Task: estimate the rev-vdW-DF2 result for ZnMe2 adsorbed on bare Rh(111) (coverage 1.01 per nm², reacted: split into ZnCH3 (on Rh) and CH3 (on Rh), 1 Zn-C bond opened).
Answer: shortest bond length between an Zn atom of the adsorbate and an Rh atom of the surface 2.61 Å